Simulation summary

We ran optB88-vdW//PBE0-D3(BJ) on the gas-phase reaction Al(N(CH3)2)2(Me-amd) → AlH(N(CH3)2)(Me-amd) + CH3NCH2 (Me-amd: N,N'-dimethylacetamidinate) (remark: not checked against measurements) and found that its reaction enthalpy at 298 K is 153.4 kJ/mol. When Mn replacing In at the I1 fault, (0001) plane, in InN in No. 186 (q = -1) is calculated with HSE06 on r2SCAN geometries (remark: not checked against measurements; the charge may not stay on the guest), the segregation energy (on the site nearest the fault plane, negative if bound, from the side of the polar fault on which the guest's energy is lower) is 0.082 eV and the segregation energy (on the lowest site near the fault, negative if bound, from the side of the polar fault on which the guest's energy is lower) is -0.008 eV.